Within TASK, SrMgH<sub>4</sub> in Cmc2<sub>1</sub>, orthorhombic is found to have a computed widest band gap in the vicinity of the Fermi level of 4.283 eV and a computed energy gap between occupied and unoccupied states of 4.283 eV. InGa<sub>2</sub>Al<sub>5</sub>As<sub>8</sub> in Cm, monoclinic was studied in evGW0@r2SCAN, where its computed widest band gap in the vicinity of the Fermi level equals 1.801 eV and its computed energy gap between occupied and unoccupied states equals 1.801 eV. Within hybrid DFT (HSE06), a neutral Mo-on-In antisite defect in In<sub>2</sub>SnMoO<sub>8</sub> in Cmmm, orthorhombic (24-atom simulation cell) (remark: doubtful) is found to have a computed widest band gap in the vicinity of the Fermi level of 1.443 eV. Within hybrid DFT (HSE06), Se substituting for O in ZnO in F-43m (1 in 16) is found to have a computed widest band gap in the vicinity of the Fermi level of 2.039 eV and a computed energy gap between occupied and unoccupied states of 2.039 eV. In experiments on undoped ZnO (zinc blende, F-43m), the band gap is 3.27 eV.